Task: estimate the r2SCAN meta-GGA result for Th3AgC (Cmcm).
Answer: mean atoms-in-molecules (AIM) basin volume for Th 26.9 Å³, mean atoms-in-molecules (AIM) basin volume for Ag 28.9 Å³ and mean atoms-in-molecules (AIM) basin volume for C 15.6 Å³

Task: estimate the r²SCAN+rVV10 result for CuAsO4 (C2/m).
Answer: V/N 10.4 Å^3/atom

Q: What does r²SCAN+rVV10 give for Ba2Ag4Bi3Sb (P-4m2)?
A: The absolute value of eQV_zz/h at the antimony nucleus is 365 MHz and the frequency of the uppermost Sb NQR line is 110 MHz.

Task: estimate the r²SCAN+rVV10 result for C30H34O2 (P-1).
Answer: effective mass of electrons 15.00 mₑ

Q: What does r²SCAN+rVV10 give for C16H14CaN2O4 (C2/c)?
A: The shortest C–H distance is 1.08 angstrom, the shortest C–O distance is 1.25 angstrom, the shortest C–N distance is 1.32 angstrom, the smallest carbon–carbon separation d_min is 1.36 angstrom and the shortest Ca–O distance is 2.35 angstrom.

Q: What does r2SCAN meta-GGA give for Ti5Ir4Pt (P4/mmm)?
A: The average Ti Bader charge is 1.51 e, the average Ir Bader charge is -1.54 e and the average Pt Bader charge is -1.37 e.

Task: estimate the r²SCAN+rVV10 result for 1T-Nb2CS2 (P-3m1).
Answer: compression modulus 76 GPa

Task: estimate the r2SCAN meta-GGA result for Sc2IrGe2 (P4/mbm).
Answer: imaginary part of the interband dielectric function at 3 eV 19 and imaginary part of the interband dielectric function at 5 eV 11

Q: What does r²SCAN+rVV10 give for RbAuScTe3 (P21/m)?
A: The shortest Au–Te distance is 2.72 angstrom, the shortest Sc–Te distance is 2.91 angstrom and the shortest Rb–Te distance is 3.60 angstrom.

Task: estimate the r2SCAN meta-GGA result for Ti3SnC (Cmcm).
Answer: bare Drude plasma energy 3.28 eV, smallest principal Drude plasma energy ħω_p 2.11 eV, lowest volume plasmon energy E_p 17.09 eV, α_s (opaque sample) 49 %, visible light transmittance of a 10 nm film 27 % and hyperbolic bandwidth 0.00 eV

Task: estimate the r2SCAN meta-GGA result for MoRhPt (Imm2) (remark: metallic, and in good metals electrons carry most of the heat).
Answer: bulk modulus divided by modulus of rigidity 1.97, longitudinal sound velocity 5.75 km/s, speed of sound (transverse waves) 3.16 km/s, average sound velocity 3.53 km/s, Debye temperature θ_D 429 K and lower limit of lattice thermal conductivity 1.1 W/(m·K)

Q: What does r2SCAN meta-GGA give for Sc4Rh2Au (R-3m)?
A: The average Sc Bader charge is 1.52 e, the average Rh Bader charge is -2.21 e and the average Au Bader charge is -1.69 e.

Task: estimate the r²SCAN+rVV10 result for CuAlCOCl4 (P-1).
Answer: compression modulus 12 GPa

Task: estimate the r2SCAN meta-GGA result for MnC4N6 (Mn(dca)2) (P42/mnm).
Answer: energy offset ΔE to the next same-spin valence band 0.37 eV

Task: estimate the r2SCAN meta-GGA result for Co2AgSn4 (R-3m).
Answer: N(E_F) including spin-orbit coupling 0.50 per eV per atom

Task: estimate the r²SCAN+U+rVV10 result for PbFeCl5 (C2/c).
Answer: computed E_g 1.34 eV

Q: What does r2SCAN meta-GGA give for TaNb2Ge (I-4)?
A: The resistivity–mean free path product along the worst axis is 58.4 ×10⁻¹⁶ Ω m².

Task: estimate the r²SCAN+U result for Li6MnBr8 (Fm-3m).
Answer: average spin moment per Mn atom including induced moments 5 Bohr magnetons

Task: estimate the r2SCAN meta-GGA result for VPd5Au6 (Cmmm).
Answer: N(E_F) including spin-orbit coupling 0.48 per eV per atom

Task: estimate the r2SCAN meta-GGA result for MgWNi6 (P4/mmm).
Answer: imaginary part of the interband dielectric function at 3 eV 19 and imaginary part of the interband dielectric function at 5 eV 6.8

Q: What does r2SCAN meta-GGA give for Co2Ni3Pt4 (C2/m)?
A: The magnetic moment on the cobalt atom is 2.16 Bohr magnetons.

Q: What does r2SCAN meta-GGA give for Sc12CuIn3 (P4/mmm)?
A: The V/N is 22.4 Å^3/atom.

Task: estimate the r2SCAN meta-GGA result for NaEuCr2O8 (I-4).
Answer: effective density of states in the valence band at 300 K 5.1e+20 per cm³, energy offset ΔE to the next same-spin valence band 0.00 eV and splitting between the highest spin-up and highest spin-down valence states 0.09 eV

Q: What does r2SCAN meta-GGA give for BaAgB9O15 (R3c)?
A: The bulk modulus divided by modulus of rigidity is 3.21, the longitudinal sound velocity is 5.29 km/s, the speed of sound (transverse waves) is 2.48 km/s, the average sound velocity is 2.79 km/s, the Debye temperature θ_D is 361 K and the lower limit of lattice thermal conductivity is 1.1 W/(m·K).

Task: estimate the r2SCAN meta-GGA result for LaRhCu (Imma).
Answer: average La Bader charge 1.25 e, average Rh Bader charge -0.94 e and average Cu Bader charge -0.31 e

Q: What does r²SCAN+rVV10 give for CsAgBeCl4 (P21/m)?
A: The DOS effective mass m_d* of the conduction band is 0.54 mₑ, the conduction-band effective DOS at 300 K is 1e+19 per cm³, the energy separation between the two lowest conduction bands is 0.55 eV, the m_h* is 2.4 mₑ, the valence-band density-of-states effective mass is 7.7 mₑ and the effective density of states in the valence band at 300 K is 5.4e+20 per cm³.

Q: What does r²SCAN+rVV10 give for Pd4SnTe5 (C2/m)?
A: The average Pd Bader charge is -0.27 e, the average Sn Bader charge is 0.82 e and the average Te Bader charge is 0.05 e.

Task: estimate the r²SCAN+U result for Li2Co3F8 (C2/m).
Answer: DOS effective mass m_d* of the conduction band 25 mₑ, conduction-band effective DOS at 300 K 3.2e+21 per cm³, gap to the next-higher conduction band in the same spin channel 0.10 eV, E_CBM(opposite spin) − E_CBM 0.63 eV, m_h* 14 mₑ and valence-band density-of-states effective mass 11 mₑ

Task: estimate the r²SCAN+rVV10 result for C5H13N3O4S (P-1).
Answer: electron effective mass at 2° from the a axis 1.8 mₑ and effective electron mass at 14° to the b* axis 18 mₑ

Q: What does r2SCAN meta-GGA give for Sr3ScRu2O9 (P-3m1)?
A: The V/N is 12.5 Å^3/atom.

Q: What does r2SCAN meta-GGA give for the 119Sn Mössbauer spectrum of LiGdSn (P63mc)?
A: The average Mössbauer isomer shift (IS) referenced to CaSnO3 or SnO2 is 1.78 mm/s.

Task: estimate the r2SCAN meta-GGA result for Pd15AuIn4 (P4/mmm).
Answer: N(E_F) including spin-orbit coupling 0.68 per eV per atom